DFT results

1. Cs5TlSc2(BO3)4 (space group P-3m1, trigonal): r2SCAN meta-GGA calculated E_g^dir 3.46 eV
2. PtSiS (space group Pbca, orthorhombic): HSE06 hybrid DFT calculated E_g^dir 1.94 eV, density 8.66 g cm⁻³, ΔE vs. competing phases 32 meV/atom